Within DFT-r2SCAN, the (110) surface of cubic WBiBaKO₆ (F4̄3m) is found to have a surface energy of 0.6 J/m².

Within r2SCAN+rVV10, the (211) surface of CsCl-type TlLa (Pm3̄m) is found to have a work function of 3.0 eV.

Within r2SCAN+rVV10, MnNbSe5 (P21/m) is found to have a density of 5.86 g/cm³, an energy above competing phases of 9 meV/atom, a cohesive energy of 4.13 eV/atom and a states at Fermi level of 0.33 per eV per atom.

monoclinic ZrAl₄₈Ge₁₁O₉₆ (C2/m) was studied in DFT-r2SCAN, where its magnetic moment equals 0.0 μB per atom.

The (001) surface of Hf3Se2 (I4/mmm) was studied in DFT-r2SCAN, where its adsorption energy of H by r2SCAN equals 0.65 eV, its adsorption energy of Cl by r2SCAN equals -0.52 eV and its adsorption energy of H less that of Cl by r2SCAN equals 1.16 eV.

hexagonal Cd₃Gd (P6₃/mmc) was studied in DFT-r2SCAN, where its volume equals 24 Å³ per atom.

In on Cd's site in chalcopyrite CdSnP2 (I-42d) was studied in a hydrogen-like model (on r2SCAN's band mass) (remark: a hydrogen-like estimate), where its defect's donor level, below the conduction-band bottom equals 0.01 eV and its defect's deepest level, from the nearer band edge equals 0.01 eV.

AgRhTe4 (P21/c) was studied in r2SCAN+rVV10, where its formation energy equals -0.3 eV per atom.

tetragonal CoSr₂N₂ (I4/mmm) was studied in DFT-r2SCAN, where its density equals 4.70 g/cm³, its energy above competing phases equals -3 meV/atom and its cohesive energy equals 4.26 eV/atom.

Within DFT-r2SCAN, the (101) surface of orthorhombic CuIr₂La₃ (Pnma) is found to have a surface energy of 0.8 J/m².

Within DFT-r2SCAN, monoclinic Ti₂Hf₂C₃ (C2/m) is found to have a volume of 13 Å³ per atom.

Within HSEsol, trigonal Ca₂SrSb₂ (P3̄m1) is found to have a volume of 35 Å³ per atom.